formula & functional & work of separation W$_{sep}$ [J m⁻²] & interfacial work of adhesion (bounded above by 2γ of the metal) [J m⁻²] & angle of contact [degrees] & equilibrium interfacial distance d$_0$ [Å] \\
\hline
ζ-Fe2N-type V$_2$C(110)–Cu(111) interface & r2SCAN+rVV10 & 3.24 & 3.24 & 42 & 1.75 \\